compound, space group, system, theory, result
RaAg2SnS4, I222, recoil-free γ-ray resonance absorption by tin-119, r2SCAN+rVV10, Sn isomer shift relative to CaSnO3 or SnO2 1.34 mm/s; ΔEQ(Sn) -0.02 mm/s; principal component of the electric field gradient at the tin site 0.27 ×10²¹ V/m²; EFG asymmetry parameter η at the Sn site 0.17
CuRh2F11, Iba2, -, r2SCAN+U+rVV10, VBM offset between the two spin channels 0.37 eV; spin splitting between the conduction band edges 2.09 eV
Pd3AuAs8, R-3, -, DFT (r2SCAN), interband ε2 at 3 eV 24; interband ε2 at 5 eV 8.1
LaHfIr2Al, I-4m2, -, DFT (r2SCAN), elastic stiffness C11 162 GPa; elastic stiffness C12 126 GPa; elastic stiffness C13 118 GPa; elastic stiffness C33 193 GPa; elastic stiffness C44 6.6 GPa; elastic stiffness C66 44.1 GPa